Zn$_{2}$GeTe$_{4}$ (I$\bar{4}$2m) by r²SCAN and r²SCAN+rVV10 → ordinary refractive index 3.066, refractive index n$_{c}$ (E ∥ c) 3.138